1. K2Ca6Si4O15 in P2/c: hybrid DFT (HSE06) computed minimum vertical gap between the valence and conduction bands 6.66 eV, computed band gap with SOC 6.66 eV
2. CrZrSbO6 in P42nm: hybrid DFT (HSE06) max abs(m) in Cr atomic spheres 2.48 μ_B
3. Mg2PtZn3 in R-3m: DFT (r2SCAN) bulk modulus B 104 GPa
4. C9H15NO in P21: r²SCAN+rVV10 O-site Vzz -13.6 ×10²¹ V/m², quadrupole asymmetry parameter for oxygen 0.41, size of the O NMR quadrupolar coupling CQ 8.43 MHz, position of the highest-frequency peak in the oxygen NQR spectrum 2.45 MHz, N-site Vzz -6.85 ×10²¹ V/m², quadrupole asymmetry parameter for nitrogen 0.27